[PET-OMat-S (machine-learned potential)] Cd2Al5 (space group I4/mmm, #139), Ga_Cd, 1 of 10 replaced: substitution energy = -0.1 eV
[PBEsol] Ba2ZrSnO6 (space group P4/mmm), Bi substituting for Zr, 1 in 4 (remark: doubtful): substitution energy = 8.3 eV
[PBE] TaGeSi (space group P3212), V substituting for Ta, 1 in 9: substitution energy = 0.2 eV
[LDA] ordered Mg0.5Zn0.5O (space group R-3m, #166), Bi_Zn, 1 of 8 replaced (remark: doubtful: it includes the strain energy of another functional's geometry): substitution energy = 4.8 eV
[PET-MAD-S 1.6 (machine-learned potential)] NbMo3As4 (space group Pm, #6), Ge_As (site 1 of 4), ε_biaxial = -1%, strain plane (001) in the ordered-cell basis, doping level 1/16: substitution energy = 0.5 eV
[LDA] Ga2AlN2P (space group Cm, #8), As_P (site 1 of 2), 1 of 6 replaced (remark: doubtful: it includes the strain energy of another functional's geometry): substitution energy = 0.8 eV
[LDA] GeSb2Se4 (space group R3m, #160), As_Se (next to 3 Ge), 1 of 16 replaced: substitution energy = 0.8 eV
[r2SCAN] NbW3Se8 (space group P-6m2, #187), As_Se (site 2 of 4), 1 of 24 replaced (remark: doubtful: it includes the strain energy of another functional's geometry): substitution energy = 1.6 eV
[LDA] K3Au3Sb2 (space group R-3m), Cd substituting for Au, 1 in 12 (remark: doubtful: it includes the strain energy of another functional's geometry): substitution energy = 0.4 eV
[PBE] VMo3N4 (space group P-3m1, #164), Ti_V, 1 of 4 replaced (remark: doubtful: it includes the strain energy of another functional's geometry): substitution energy = -1.0 eV
[PET-OMat-S (machine-learned potential)] AgAl4 (space group P-6m2, #187), Sn_Al (site 3 of 5), 1 of 32 replaced: substitution energy = 0.5 eV
[PBEsol] LaYNb2O8 (space group C2, #5), Ta_Nb (site 2 of 2), 1 of 4 replaced (remark: doubtful): substitution energy = -0.5 eV
[PET-OMat-S+D3(BJ) (machine-learned potential)] gamma-Ge3N4 (space group Fd-3m), Al substituting for Ge (4-fold site), 1 in 12: substitution energy = -1.3 eV
[vdW-DF-C09] 2H-MoSe2, W_Mo, 1 of 8 replaced (remark: doubtful: it includes the strain energy of another functional's geometry): substitution energy = 0.4 eV
[PBEsol] ordered AgGaTe0.5Se1.5 (space group Fmm2, #42), Pb_Ga, 1 of 8 replaced: substitution energy = 1.0 eV
[PBEsol] In2Ga4P3Sb3 (space group Pmm2), Zn substituting for Ga (next to 4 Sb), 1 in 8: substitution energy = 0.2 eV